Computed values

normal spinel magnesium aluminate, -1% biaxial strain in the (110) plane
functional: MACE-MPA-0 (machine-learned potential)
total energy per atom referenced to zero strain: 2.368 meV atom⁻¹
avg. in-plane stress (+ = tension): -3.942 GPa

B2 NiMn, -0.5% biaxial strain in the (001) plane
functional: OFR2
electronic DOS in a window of about ±0.2 eV centered on the Fermi energy: 0.691 states/eV per atom
average band velocity magnitude at EF: 3.424 10⁵ m/s
spin polarisation in the vicinity of the Fermi level: -55.75 %
largest on-site spin moment: 3.623 Bohr magnetons
total energy per atom referenced to zero strain: -1.766 meV atom⁻¹
avg. in-plane stress (+ = tension): 1.486 GPa

Au8Ag2InGa (C2/m, monoclinic), C2/m order
functional: DFT-PBEsol
volume: 17.1 Å3/atom

ZrTi3O8 (Pm, monoclinic)
functional: r2SCAN+rVV10
calculated Eg (direct): 3.059 eV

pyrochlore Lu2Os2O7
functional: MACE-MPA-0 (machine-learned potential)
longitudinal wave velocity of the polycrystalline aggregate: 5.213 km s⁻¹
transverse sound velocity vt of the polycrystalline aggregate: 2.768 km s⁻¹
Debye characteristic temperature from elastic data: 402.7 K

Cd4Bi3SbO14 (C2/m, monoclinic)
functional: DFT-r2SCAN
heat of formation: -1.17 eV/atom

PbZnSe2 (Pmc21)
functional: DFT-PBEsol
hole effective mass mh* harmonically averaged over directions: 0.519 m0
median optical transition energy: 3.968 eV

VSTe (I212121)
functional: MACE-MPA-0 (machine-learned potential)
bulk modulus B: 15 GPa

HfZr2TaSe8 (P2/m), +0.8% uniaxial strain along [100]
functional: rev-vdW-DF2
electronic DOS in a window of about ±0.4 eV centered on the Fermi energy: 0.315 states/eV per atom
total energy per atom referenced to zero strain: 0.506 meV atom⁻¹
uniaxial stress σ (positive in tension): 0.880 GPa

Fe7Ni (Pmmm, orthorhombic), -2.25% biaxial strain in the (001) plane, other dimensions held
functional: DFT-r2SCAN
net spin moment: 2.43 Bohr magnetons per atom

Li2ZnBr2I2 (P1, triclinic), +2% uniaxial strain along [010]
functional: GLLB-SC
electron band mass: 0.50 m0

hafnon (hafnium silicate)
functional: GLLB-SC
remark: doubtful: the result may have an error that comes from the set-up or the analysis
electron band mass: 2.05 m0

C10H2CuF12O4 (P-1), at 2 GPa
functional: optB86b-vdW+U+SOC
net spin moment: 0.03 Bohr magnetons per atom

La2YIn3S6 (C2/m, monoclinic), +2.25% biaxial strain in the (010) plane
functional: MVS
calculated band-gap energy: 1.66 eV

YTiCu6 (Pmm2, orthorhombic)
functional: DFT-HSE06
calculated band-gap energy: 0.00 eV

Cd6ZnS2Se5 (R3m, rhombohedral)
functional: DFT-r2SCAN
cell length a: 4.235 Å
cell length c: 72.99 Å
mass per unit volume: 5.268 g/cm3
mean nearest-neighbor separation: 2.566 Å
shortest Se–neighbor distance in the first coordination shell: 2.451 Å
maximum first-shell bond length around selenium: 2.655 Å

Ta6MoW4Co (Imm2, orthorhombic)
functional: EAM (force field)
volume: 16.5 Å3/atom

COSe (R3m, rhombohedral), at 1 GPa
functional: rSCAN
calculated Eg (direct): 4.404 eV

Ta2MoCo6Al3 (P4/mmm, tetragonal)
functional: DFT-PBEsol
calculated band-gap energy: 0.00 eV

FePdSe4 (P2_1/c, monoclinic)
functional: PBEsol+DMFT
max. long-lived d moment (PM state): 0.423 Bohr magnetons
largest instantaneous d-shell moment m_inst: 1.721 Bohr magnetons
quasiparticle mass enhancement: 1.329

InGa3P3As (R3m, rhombohedral)
functional: DFT-r2SCAN
cell length a: 3.962 Å
cell length c: 39.14 Å
mass per unit volume: 4.604 g/cm3
mean nearest-neighbor separation: 2.405 Å

Ga3N2As (R3, rhombohedral), at 4.5 GPa
functional: DFT-HSE06
calculated Eg (direct): 0.683 eV

TiWCo5Pt (Pmm2)
functional: DFT-PBEsol
heat of formation: -0.30 eV/atom

RhSn2 (Pnma, orthorhombic)
functional: DFT-r2SCAN
heat of formation: -0.23 eV/atom

RhCu6Pt (P-6m2, hexagonal)
functional: DFT-r2SCAN
calculated band-gap energy: 0.00 eV

Ti6GaN (R-3, rhombohedral)
functional: MACE-MPA-0 (machine-learned potential)
elastic stiffness c44: 38.53 GPa
Hill-averaged Poisson ratio: 0.344
longitudinal wave velocity of the polycrystalline aggregate: 5.947 km s⁻¹
transverse sound velocity vt of the polycrystalline aggregate: 2.903 km s⁻¹
Debye characteristic temperature from elastic data: 391.5 K

Cu2ZnO4 (I41/amd)
functional: DFT-r2SCAN
calculated Eg (direct): 0.725 eV

CoAlNO (Pmc2_1, orthorhombic)
functional: LAK
remark: not the ground state
largest on-site spin moment: 2.622 Bohr magnetons

Sc2O (P6_3mc, hexagonal)
functional: SevenNet-l3i5 (machine-learned potential)
heat of formation: -1.88 eV/atom

InAl3BAs5 (R3m)
functional: DFT-r2SCAN
cell length a: 3.961 Å
cell length c: 48.99 Å
mass per unit volume: 4.350 g/cm3
mean nearest-neighbor separation: 2.368 Å
shortest As–neighbor distance in the first coordination shell: 2.078 Å
maximum first-shell bond length around arsenic: 2.618 Å

MgZrCoRh (P-42m, tetragonal)
functional: r2SCAN+rVV10
heat of formation: -0.40 eV/atom

carbon dioxide (Cmce, orthorhombic), at 1 GPa
functional: rVV10
min. optical phonon freq. at Γ (imag. as negative): 66.33 cm-1